With r2SCAN + spin-orbit coupling, we obtain for hole carriers in κ-AlF₃ a maximum PF/τ at room temperature of 20 ×10¹⁰ W/(m K² s), a maximum PF/τ at 600 K of 32 ×10¹⁰ W/(m K² s) and a maximum PF/τ at 900 K of 38 ×10¹⁰ W/(m K² s).
With HSE06 + spin-orbit coupling, we obtain for electron transport in K₃BAs₂ (C2/c, no. 15) a maximum PF/τ at 900 K of 49 ×10¹⁰ W/(m K² s).
With HSE06 + spin-orbit coupling, we obtain for electron transport in Ba₃Te₄O₁₁ (P1̄, no. 2) a maximum PF/τ at 900 K of 5.4 ×10¹⁰ W/(m K² s).
With r2SCAN + spin-orbit coupling, we obtain for electrons in Bi3O2S3 (I4/mmm) (remark: The undoped crystal's own electrons and holes change the coefficient by 10 μV/K or more up to 10¹⁹ per cm³ at 300 K, up to 10¹⁹ at 600 K and up to 10²⁰ at 900 K, and the second set's often at heavier doping and lower temperature too. Those values hang on the gap, and on giving electrons and holes the same relaxation time. r2SCAN usually makes a gap too narrow. HSE06 gives these bands a gap of 0.36 eV) a peak τ-scaled power factor σS²/τ at 900 K under the constraint abs(S) ≥ 100 μV K⁻¹ of 19 ×10¹⁰ W/(m K² s).